r2SCAN run on alpha-LiBO2 finished: elastic shear modulus = 36.4 GPa, Young modulus = 91 GPa
PBE run on GeSiTe3 [F-43m] finished: ρ_calc = 2.85 g/cc, energy relative to competing phases = 46 meV per atom, cohesive energy per atom = 3.13 eV atom⁻¹
r2SCAN run on Li2NiIn [F-43m] finished: net magnetization = 0.0 Bohr magnetons per atom
r2SCAN run on SmPdSb2 [P4/nmm] finished: ρ_calc = 8.54 g/cc, energy relative to competing phases = 40 meV per atom, N(E_F) = 0.60 per eV per atom
r2SCAN+rVV10 run on AgSe3I [Pmna] finished: net magnetization = 0.0 Bohr magnetons per atom
r2SCAN run on Cr3O5 [C2/c] finished: ρ_calc = 5.00 g/cc, cohesive energy per atom = 5.42 eV atom⁻¹, N(E_F) = 0.167 per eV per atom
r2SCAN run on TlTcO4 [I41/amd] finished: net magnetization = 0.0 Bohr magnetons per atom
HSE06 run on Pr4N2Se3 [C2/c] (remark: 4f levels left out) finished: theoretical minimum direct energy gap = 2.16 eV
r2SCAN run on CrSiP2 [C2] finished: theoretical minimum direct energy gap = 0.25 eV
HSE06 run on Li2Mg(CO3)2 [R-3] finished: theoretical minimum direct energy gap = 7.33 eV
HSE06 run on Mg2AlTaO6 [R3] finished: theoretical energy gap = 6.2 eV
r2SCAN+U run on Ni2FeTaO6 [R3] finished: ρ_calc = 7.14 g/cc, energy relative to competing phases = 31 meV per atom
r2SCAN run on KNaTa2O6 [I4/mmm] finished: ρ_calc = 6.91 g/cc, energy relative to competing phases = 14 meV per atom, cohesive energy per atom = 6.39 eV atom⁻¹
PBE run on Th2IrGa3 [Pmma], no spin finished: ρ_calc = 10.92 g/cc, cohesive energy per atom = 5.30 eV atom⁻¹, N(E_F) = 0.74 per eV per atom
r2SCAN+D4 run on TiSbI3Cl4 [P63mc], gap: HSE06, wavelength: 589, thickness: 500 finished: theoretical Kane energy at the minimum direct band gap = 0.05 eV
HSE06 run on LiSiBO4 [I-4] finished: formation energy per atom = -2.6 eV atom⁻¹